Formula & Symmetry & System & Functional & Remark & Substitution energy [eV] \\
\hline
TiNiP & Pnma & Co substitutional on Ni, 1 of 8 replaced & PBEsol & - & -0.22 \\
K3N & P63/mcm & P substituting for N, 1 in 6 & vdW-DF2 & - & -1.86 \\
NiZrP$_{2}$ & P4/nmm & S substitutional on P (8-fold site), 1 of 16 replaced & MACE-MPA-0 (machine-learned potential) & - & 0.05 \\
Ca$_{5}$Cu$_{2}$Cd & Fmmm & La substitutional on Ca (9-fold site), 1 of 20 replaced & r2SCAN+SOC & doubtful: it includes the strain energy of another functional's geometry & 0.14 \\
Zr$_{2}$Ti$_{3}$Ir & R$\bar{3}$m & Ta substitutional on Zr, 1 of 8 replaced & SevenNet-0 (machine-learned potential) & - & 0.38 \\
SrLaIr & P3m1 & Y substitutional on La, 1 of 9 replaced & vdW-DF-cx & doubtful: it includes the strain energy of another functional's geometry & 0.10 \\
ordered In$_{0.25}$Ga$_{0.25}$Al$_{0.5}$N & P$\bar{4}$2c & substitutional magnesium impurity at the indium site, 1 of 4 replaced & SOGGA & - & 0.21 \\
La$_{2}$Ti$_{2}$SiO$_{9}$ & C2/m & Mn substitutional on Ti (site 1 of 2), 1 of 4 replaced & r²SCAN & - & 3.71 \\